Calculated properties

Q: What does DFT-HSE06 give for scandium gallium oxide (ScGaO<sub>3</sub>) [C2/m]?
A: The formation energy per atom is -2.9 eV per atom.

Q: What does DFT-r2SCAN give for He<sub>i</sub> in scandium hafnium nitride (Sc<sub>2</sub>HfN) [R-3m]?
A: The M<sub>tot</sub>(host cell + one He atom) − M<sub>tot</sub>(host cell) is 1.17 μ_B.

Task: estimate the r2SCAN+rVV10 result for CsRbMo<sub>3</sub>Tc<sub>3</sub>Sb<sub>3</sub>Se<sub>3</sub> [P2<sub>1</sub>/m].
Answer: modulus of rigidity (G) 16 GPa and modulus of elasticity in tension 41 GPa

Task: estimate the DFT-HSE06 result for Cu<sub>2</sub>Al<sub>2</sub>TeSe<sub>3</sub> [C2].
Answer: calculated bandgap 2.1 eV

Task: estimate the DFT-r2SCAN result for KLiCuPO4 [P32].
Answer: magnetic moment per atom 0.0 μB per atom

Task: estimate the HSE06+D3 result for GaSCl [R3m].
Answer: calculated E<sub>g</sub>^dir 3.96 eV, calculated E<sub>g</sub> (with SOC) 3.91 eV, density 3.32 g/cc and E<sub>compound</sub> − E<sub>competing</sub> phases -21 meV per atom

Q: What does DFT-r2SCAN give for BiCu3Te4 [P-43m]?
A: The average volume per atom is 29 Å³/atom.

Q: What does DFT-r2SCAN give for titanium tantalum silicide (TiTa<sub>3</sub>Si<sub>2</sub>) [Cmmm]?
A: The average formation energy E<sub>f</sub> for a vacancy set is 2.84 eV.